DFT results

Q: What does transition-state theory on r2SCAN+rVV10 give for the reaction [C8H17S]* + HfCp(NMe2)3 → NMe2* + [C8H17S]Hf(C5H5)(NMe2)2 (HfCp(NMe2)3 = (cyclopentadienyl)tris(dimethylamido)hafnium) at a full inhibitor layer of 1-octanethiol (bound by OctSH → C8H17S* + ½ H2; 6.1 per nm²), less one molecule per cell, on bare W(110) surface (10 Pa gas pressure, 1.48 nm² cell) (remark: not checked against measurements; an inhibitor lifts off the surface, over an unknown barrier; from a constrained structure, not a true saddle; with estimated vibrations)?
A: The log₁₀ of the Arrhenius prefactor for the surface reaction starting from the adsorbed state, in s⁻¹, at 250 °C is 8.2 and the log10(k/s⁻¹) from the adsorbed state at 250 °C is -53.3.

Task: estimate the transition-state theory on r2SCAN+rVV10 result for the reaction HfCl4 → HfCl3* + Cl* at a full inhibitor layer of 1,2-ethanedithiol (bound by ethanedithiol + OH* → C2H5S2* + H2O; 3.3 per nm²) on a-HfO2 slab with 6.7 surface OH per nm² (10 Pa gas pressure, 1.19 nm² cell) (remark: not checked against measurements; one patch of a glass that a learned potential made; with estimated vibrations).
Answer: log₁₀ of the Arrhenius prefactor for the surface reaction starting from the adsorbed state, in s⁻¹, at 250 °C 12.7 and log10(k/s⁻¹) from the adsorbed state at 250 °C 2.2

Q: What does transition-state theory on r2SCAN+rVV10 give for the reaction Ru(tmm)(CO)3 → Ru(tmm)(CO)2* + CO* (Ru(tmm)(CO)3 = tricarbonyl(trimethylenemethane)ruthenium) at a full inhibitor layer of pyridine (bound by pyridine → C5H4N* + ½ H2; 4.7 per nm²) on bare Cu(111) surface (10 Pa gas pressure, 1.48 nm² cell) (remark: not checked against measurements; a higher saddle may lie on the way; a surface atom is drawn up, over an unknown barrier; an unconfirmed saddle; with estimated vibrations)?
A: The log₁₀ of the Arrhenius prefactor for the surface reaction starting from the adsorbed state, in s⁻¹, at 250 °C is 12.6, the log10(k/s⁻¹) from the adsorbed state at 250 °C is -14.0, the log10(k_rev/s⁻¹) at 250 °C is 6.7 and the log10 of the site-normalised forward rate (s⁻¹) at 250 °C, reverse step neglected is -23.6.

Q: What does transition-state theory on r2SCAN+rVV10 give for the reaction Mo(CO)6 → Mo(CO)5* + CO* at a full inhibitor layer of butyltrihydroxysilane (bound by Si(nBu)(OH)3 → SiC4H11O3* + ½ H2; 5.2 per nm²) on bare Mo(110) surface (10 Pa gas pressure, 1.54 nm² cell) (remark: not checked against measurements; an inhibitor lifts off the surface, over an unknown barrier; from a constrained structure, not a true saddle; includes a rearrangement of the surface; other bonds change too; the inhibitors move aside, over an unknown barrier; the reference layer relaxed to a lower form; with estimated vibrations)?
A: The log₁₀ of the Arrhenius prefactor for the surface reaction starting from the adsorbed state, in s⁻¹, at 250 °C is 9.0 and the log10(k/s⁻¹) from the adsorbed state at 250 °C is -54.6.

Q: What does transition-state theory on r2SCAN+rVV10 give for the reaction N-H* + Ru(tmm)(CO)3 → N-Ru(CO)3(tmm·H)* (Ru(tmm)(CO)3 = tricarbonyl(trimethylenemethane)ruthenium) at a full inhibitor layer of octylphosphonic acid (bound by OctPO3H2 + NH2* → PC8H18O3* + NH3; 4.3 per nm²), less one molecule per cell, on amorphous Si3N4 surface with 4.3 NH2 nm⁻² and 4.3 NH nm⁻² (10 Pa gas pressure, 1.16 nm² cell) (remark: not checked against measurements; a lower path may exist; energies may be too low, as the slab itself rearranged; from a constrained structure, not a true saddle; its edge-sharing tetrahedra may be unusually reactive; one patch of a glass that a learned potential made; the reference layer relaxed to a lower form; the slab has a lower form; with estimated vibrations)?
A: The log₁₀ of the Arrhenius prefactor for the surface reaction starting from the adsorbed state, in s⁻¹, at 250 °C is 13.2 and the log10(k/s⁻¹) from the adsorbed state at 250 °C is -42.2.

Q: What does transition-state theory on r2SCAN+rVV10 give for the reaction Mo(NtBu)2(NMe2)* + H2 → MoH(NtBu)(NHtBu)(NMe2)* on surface product of (t-BuN)2Mo(NMe2)2 + O-H* → O-Mo(N-t-Bu)2(NMe2)* + NHMe2 on a-Ta2O5 with 4.7 OH sites per square nanometer (10 Pa gas pressure, 1.27 nm² cell) (remark: not checked against measurements; one patch of a glass that a learned potential made; the reference surface relaxed to a lower form; the slab has a lower form; with estimated vibrations)?
A: The log₁₀ of the Arrhenius prefactor for the surface reaction starting from the adsorbed state, in s⁻¹, at 250 °C is 10.1 and the log10(k/s⁻¹) from the adsorbed state at 250 °C is -3.4.

Task: estimate the transition-state theory on r2SCAN+rVV10 result for the reaction O-H* + SiCl4 → O-SiCl3* + HCl on a-Al2O3 slab with 7.2 surface OH per nm² (10 Pa gas pressure, 1.11 nm² cell) (remark: this method missed its lab check on sticking probabilities; a lower path may exist; an adduct forms first, over the path's highest saddle; includes a surface proton's move; one patch of a glass that a learned potential made; other bonds change too; the slab has a lower form).
Answer: log₁₀ of the Arrhenius prefactor for the surface reaction starting from the adsorbed state, in s⁻¹, at 250 °C 12.5 and log10(k/s⁻¹) from the adsorbed state at 250 °C 10.9

Q: What does transition-state theory on r2SCAN+rVV10 give for the reaction O-[C3H9Si]* + TiBr4 → O-TiBr3* + [C3H9Si]Br at a full inhibitor layer of (dimethylamino)trimethylsilane (bound by SiMe3(NMe2) + H* → SiC3H9* + C2H7N; 2.8 per nm²), less one molecule per cell, on a-SiO2 slab with 4.1 surface OH per nm² (10 Pa gas pressure, 1.45 nm² cell) (remark: not checked against measurements; one patch of a glass that a learned potential made; the slab has a lower form; with estimated vibrations)?
A: The log₁₀ of the Arrhenius prefactor for the surface reaction starting from the adsorbed state, in s⁻¹, at 400 °C is 12.8 and the log10(k/s⁻¹) from the adsorbed state at 400 °C is -1.1.

Q: What does transition-state theory on r2SCAN+rVV10 give for the reaction [C5H7O2]* + RuCpEt(CO)2 → [C5H7O2]Ru(C5H5)Et(CO)* + CO (RuCpEt(CO)2 = dicarbonyl(cyclopentadienyl)(ethyl)ruthenium) at a full inhibitor layer of acetylacetone (enol) (bound by Hacac → C5H7O2* + ½ H2; 3.4 per nm²), less one molecule per cell, on clean TiN(100) (10 Pa gas pressure, 1.78 nm² cell) (remark: not checked against measurements; from a constrained structure, not a true saddle; its electronic state is in doubt; other bonds change too; with estimated vibrations)?
A: The log₁₀ of the Arrhenius prefactor for the surface reaction starting from the adsorbed state, in s⁻¹, at 250 °C is 12.0 and the log10(k/s⁻¹) from the adsorbed state at 250 °C is -18.9.

Q: What does transition-state theory on r2SCAN+rVV10 give for the reaction [C6H5N]H* + Ru(EtCp)2 → [C6H5N]Ru(EtCp)* + EtCpH (Ru(EtCp)2 = bis(ethylcyclopentadienyl)ruthenium) at a full inhibitor layer of aniline (bound by aniline → C6H6N* + H*; 2.7 per nm²), less one molecule per cell, on bare NiSi(010), in the setting Pnma, whose b is the shortest axis (1.13 nm² cell, gas at 10 Pa) (remark: not checked against measurements; crowded by its periodic images; from a constrained structure, not a true saddle; the slab has a lower form; with estimated vibrations)?
A: The log₁₀ of the Arrhenius prefactor for the surface reaction starting from the adsorbed state, in s⁻¹, at 250 °C is 13.0 and the log10(k/s⁻¹) from the adsorbed state at 250 °C is -25.4.

Q: What does transition-state theory on r2SCAN+rVV10 give for the reaction Ru(dmbd)(CO)3 → C9H9O3Ru* + H* (by C-H scission; Ru(dmbd)(CO)3 = tricarbonyl(2,3-dimethylbutadiene)ruthenium) on clean NiAl(110) (10 Pa gas pressure, 0.92 nm² cell) (remark: this method missed its lab check on sticking probabilities; other bonds change too; the adsorbed molecule has a nearly broken bond; with estimated vibrations)?
A: The log₁₀ of the Arrhenius prefactor for the surface reaction starting from the adsorbed state, in s⁻¹, at 250 °C is 12.5 and the log10(k/s⁻¹) from the adsorbed state at 250 °C is 2.9.

Task: estimate the transition-state theory on r2SCAN+rVV10 result for the reaction Ru(tmm)(CO)3 → Ru(tmm)(CO)2* + CO* (Ru(tmm)(CO)3 = tricarbonyl(trimethylenemethane)ruthenium) at a full inhibitor layer of butanal (bound by butanal → C4H7O* + ½ H2; 6.1 per nm²), less one molecule per cell, on bare Co(0001) (1.47 nm² cell, gas at 10 Pa) (remark: not checked against measurements; from a constrained structure, not a true saddle; the inhibitors move aside, over an unknown barrier; the reference layer relaxed to a lower form; the top may be a constrained point on the way into the layer; with estimated vibrations).
Answer: log₁₀ of the Arrhenius prefactor for the surface reaction starting from the adsorbed state, in s⁻¹, at 250 °C 12.1 and log10(k/s⁻¹) from the adsorbed state at 250 °C -9.8

Q: What does transition-state theory on r2SCAN+rVV10 give for the reaction Hf(NMe2)4 → C8H23HfN4* + H* (by C-H scission, on the surface's metal atoms; Hf(NMe2)4 = tetrakis(dimethylamido)hafnium) at a full inhibitor layer of ethanol (bound by EtOH → C2H5O* + ½ H2; 7.8 per nm²) on bare cubic TaN(100), distorted (1.54 nm² cell, gas at 10 Pa) (remark: not checked against measurements; from a constrained structure, not a true saddle; its electronic state is in doubt; the ideal slab's distortion is peculiar to this cell; with estimated vibrations)?
A: The log₁₀ of the Arrhenius prefactor for the surface reaction starting from the adsorbed state, in s⁻¹, at 250 °C is 6.6 and the log10(k/s⁻¹) from the adsorbed state at 250 °C is -37.9.

Q: What does transition-state theory on r2SCAN+rVV10 give for the reaction Ti(NMe2)4 → Ti(NMe2)3* + NMe2* (Ti(NMe2)4 = tetrakis(dimethylamido)titanium) on model Ru native oxide: disordered RuO2 overlayer on Ru(0001), 3.8 OH per nm² (10 Pa gas pressure, 1.57 nm² cell) (remark: this method missed its lab check on sticking probabilities; includes a change of the surface's moments; includes a rearrangement of the surface; one patch of a glass that a learned potential made; other bonds change too; with estimated vibrations)?
A: The log₁₀ of the Arrhenius prefactor for the surface reaction starting from the adsorbed state, in s⁻¹, at 250 °C is 12.4 and the log10(k/s⁻¹) from the adsorbed state at 250 °C is -0.1.

Q: What does transition-state theory on r2SCAN+rVV10 give for the reaction Ru(tmm)(CO)3 → Ru(tmm)(CO)2* + CO* (Ru(tmm)(CO)3 = tricarbonyl(trimethylenemethane)ruthenium) at a full inhibitor layer of butylamine (bound by BuNH2 → C4H10N* + ½ H2; 2.5 per nm²) on bare Ru(0001) (1.57 nm² cell, gas at 10 Pa) (remark: not checked against measurements; from a constrained structure, not a true saddle; the inhibitors move aside, over an unknown barrier; the rate leaves out the wait in a deeper state, so may be far too fast; the top may be a constrained point on the way into the layer; the top may be too high; with estimated vibrations)?
A: The log₁₀ of the Arrhenius prefactor for the surface reaction starting from the adsorbed state, in s⁻¹, at 250 °C is 12.8.

Task: estimate the transition-state theory on r2SCAN+rVV10 result for the reaction Si3H8 → Si2H5* + SiH3* on bare Ge(100), with buckled dimers (p(2×2)) (1.28 nm² cell, gas at 10 Pa) (remark: this method missed its lab check on sticking probabilities; a lower path may exist; with estimated vibrations).
Answer: log₁₀ of the Arrhenius prefactor for the surface reaction starting from the adsorbed state, in s⁻¹, at 250 °C 13.2 and log10(k/s⁻¹) from the adsorbed state at 250 °C 5.1

Q: What does transition-state theory on r2SCAN+rVV10 give for the reaction O-H* + HfCl4 → O-HfCl3* + HCl at a full inhibitor layer of ethanol (bound by EtOH + OH* → C2H5O* + H2O; 3.4 per nm²) on amorphous MoO3 with 4.1 OH per nm² (a model of molybdenum's native oxide) (1.46 nm² cell, gas at 10 Pa) (remark: not checked against measurements; from a constrained structure, not a true saddle; one patch of a glass that a learned potential made; with estimated vibrations)?
A: The log₁₀ of the Arrhenius prefactor for the surface reaction starting from the adsorbed state, in s⁻¹, at 250 °C is 13.1 and the log10(k/s⁻¹) from the adsorbed state at 250 °C is 2.8.